First-principles data

When Gd on the Ba site in rhombohedral barium titanium oxide is calculated with HSE06 hybrid DFT (remark: this charge state isn't settled), the shortest Gd–O bond length, q = +1 is 2.34 angstrom, the off-center displacement of Gd (charge state +1) is 0.41 angstrom, the shortest Gd–O bond length, q = 0 is 2.36 angstrom and the off-center displacement of Gd (charge state 0) is 0.41 angstrom.
When W migration by the vacancy mechanism in IrAl (Pm-3m) (on Al's site, paired with a vacancy of Al) is calculated with RPBE on r²SCAN geometries (remark: not checked against measurements; activation energies built on it missed their lab check), the migration barrier in all three dimensions is 3.36 eV and the energy of the highest solute–vacancy exchange transition state above the lowest-energy solute–vacancy pair is 3.36 eV.
When an As antisite on the B site in cubic boron arsenide (F-43m) (total magnetic moment 1 μB for q = +1 and 0 μB for q = 0) is calculated with DD-r²SCAN, the trap level E<sub>t</sub> − E<sub>v</sub> (0/+1) is 1.28 eV and the trap depth E<sub>c</sub> − E<sub>t</sub> (0/+1) is 0.60 eV.
We ran r²SCAN+rVV10 on the band of the Si-H stretch of SiH bonded to three Si (one mode per cell) at the reacting site after the step H2O(g) → OH* + H* (at the two atoms of one dimer (bare Si and bare Si)) on silicon (001) (clean, 2x1 reconstruction) (2.4 nm² per periodic cell) (remark: not checked against measurements; the product may have lower forms) and found that its surface-normal component of the infrared intensity per cell is 16 km/mol.